compound & space group & case & functional & remark & isotropic HFCC of ²⁹Si [MHz] & ²⁹Si anisotropic hyperfine parameter b (with A∥ = a + 2b) [MHz] \\
\hline
quartz (silica) & P3$_{2}$21 & O–Ge defect pair ($\mathrm{O_{i}}$–$\mathrm{Ge_{Si}}$), charge +1, spin 1/2, about C1 symmetry, nucleus: Si with 4 O at 1.60 to 1.63 Å, 4.71 Å from the atom with the most spin & r2SCAN on HSE06 geometries & the isotropic part lacks core polarization & -0.34 & -0.30 \\
c-silicon & - & substitutional Fe dopant ($\mathrm{Fe_{Si}}$), charge 0, spin 2, about Cs symmetry, nucleus: Si with 3 Si at 2.34 to 2.36 Å and 1 Fe at 2.44 Å, 2.44 Å from the atom with the most spin & DD-PBE0 on HSE06 geometries & rough, as it's sensitive to the k-mesh; the isotropic part lacks core polarization & 9.07 & 1.84 \\
4H-silicon carbide & - & substitutional Fe impurity at the Si site ($\mathrm{Fe_{Si}}$), 4H polytype, charge 0, spin 2, on the hexagonal site of Si, about Cs symmetry, nucleus: Si with 4 C at 1.88 to 1.90 Å, 3.07 Å from the atom with the most spin, mean of 2 alike & r2SCAN on HSE06 geometries & the isotropic part lacks core polarization & -8.22 & -0.51 \\
beta-silicon nitride & - & vacancy–P defect pair ($\mathrm{V_{N}}$–$\mathrm{P_{Si}}$), charge -1, spin 1/2, on the N site with 3 Si at a mean 1.74 Å, about C1 symmetry, nucleus: Si with 4 N at 1.73 to 1.74 Å, 5.03 Å from the atom with the most spin & r2SCAN on HSE06 geometries & this charge is never the stable one; the isotropic part lacks core polarization & -51.4 & -2.58 \\
sinoite (disilicon dinitride oxide) & - & O-site vacancy ($\mathrm{V_{O}}$), charge +1, spin 1/2, about Cs symmetry, nucleus: Si with 3 N at 1.69 to 1.70 Å, with the most spin, mean of 2 alike & DD-PBE0 on HSE06 geometries & this charge is never the stable one; the isotropic part lacks core polarization & -164 & -22.2 \\
zinc blende Si$_{0.5}$Ge$_{0.5}$ & - & F–vacancy defect pair ($\mathrm{F_{i}}$–$\mathrm{V_{Ge}}$), an ordered alloy, charge -1, spin 1, about Cs symmetry, nucleus: Si with 4 Ge at 2.40 to 2.42 Å, 2.42 Å from the atom with the most spin, mean of 2 alike, the higher in isotropic coupling's size of 2 such & HSE06 hybrid DFT & the isotropic part lacks core polarization & -12.9 & -2.66 \\